DFT results

lanthanum silver sulfide (LaAg3S3) (space group R-3) | r2SCAN with spin–orbit coupling | number density of carriers of each sign without doping at 900 K 4e+15 per cm³